First-principles data

PBE run on KBiTe2 (R-3m), +0.8% biaxial strain in the (0001) plane finished: CBM effective mass = 0.15 m₀
PBEsol run on Sn2GeSiO8 (I-4) finished: CBM effective mass = 0.21 m₀
WC run on InAlO3 (C2/m), +1.5% uniaxial strain along [001] finished: CBM effective mass = 0.28 m₀
LDA run on Sn2Ge2Se5S3, 2D slab, +1.2% biaxial strain in its plane finished: CBM effective mass = 0.37 m₀
LDA run on InAl4As4Sb (Imm2), +1.2% uniaxial strain along [100] finished: CBM effective mass = 0.12 m₀
PBEsol run on MgTiGeO5 (Amm2), +2.4% biaxial strain in the (010) plane finished: CBM effective mass = 0.99 m₀
PBE+D3(BJ) run on Mo2Se3Te (P3m1) finished: CBM effective mass = 0.52 m₀
PBEsol run on CdZnSeTe (P3m1), +2.25% biaxial strain in the (11-20) plane finished: CBM effective mass = 0.05 m₀
PBE run on Y3Si6N11 (P4bm) (remark: doubtful) finished: CBM effective mass = 1.04 m₀
vdW-DF-C09 run on ordered W0.25Mo0.75O3 (Pm) finished: CBM effective mass = 0.93 m₀
PBE+D3 run on Si3CO8 (C2), +1.5% biaxial strain in the (001) plane, other dimensions held finished: CBM effective mass = 0.70 m₀
r2SCAN run on PbGeO2, 2D slab finished: CBM effective mass = 0.72 m₀
PBE run on Zn2HfSnO6 (R3), +1.5% shear strain between [0001] and [11-20] finished: CBM effective mass = 0.28 m₀
vdW-DF run on CdVO3 (Cmcm) (remark: doubtful: the gap is so narrow that the bands may be inverted) finished: CBM effective mass = 0.87 m₀
rSCAN run on PbCdTe2 (P3m1) finished: CBM effective mass = 0.33 m₀
PBE run on MgZn5Te6 (Pmm2) (remark: doubtful: the cell isn't fully relaxed) finished: CBM effective mass = 0.08 m₀